Calculated properties

Al$_2$Ru$_4$TaTi (P4/mmm)
functional: DFT (PBEsol)
resistivity at 300 K: 19.3 μΩ cm

GaNbTi$_2$ (Fm$\bar{3}$m)
functional: DFT (PBEsol)
resistivity at 300 K: 26.3 μΩ cm

Ag2NiAl3 (P4/mmm), on the lattice of Rh2NiAl3
functional: DFT (PBEsol)
resistivity at 300 K: 5.5 μΩ cm

Ta2Hf2Ru (I4/mmm)
functional: DFT (PBEsol)
resistivity at 300 K: 49.4 μΩ cm

InPd$_5$ (R32)
functional: r2SCAN meta-GGA
resistivity at 300 K: 8.0 μΩ cm

MgPd$_6$Y (P4/mmm), with the lattice vectors of CaMgPd$_6$
functional: DFT (PBEsol)
resistivity at 300 K: 16.5 μΩ cm

CaGa$_2$Zn (Cmcm)
functional: DFT (PBEsol)
resistivity at 300 K: 25.7 μΩ cm

AsSi (I4mm)
functional: DFT (PBEsol)
resistivity at 300 K: 5.2 μΩ cm

IrMg$_6$Pd$_2$ (P$\bar{3}$m1)
functional: DFT (PBEsol)
resistivity at 300 K: 10.0 μΩ cm

Au$_3$Cu (P6$_3$/mmc)
functional: r2SCAN meta-GGA
resistivity at 300 K: 4.7 μΩ cm
measured: Au3Cu (Fm-3m): resistivity 2.3 μΩ cm (298 K, disordered, phonon part only)

GeSc$_3$Te$_2$ (P$\bar{3}$m1)
functional: DFT (PBEsol)
resistivity at 300 K: 29.9 μΩ cm

SiTiZn$_2$ (P4/mmm)
functional: DFT (PBEsol)
resistivity at 300 K: 7.9 μΩ cm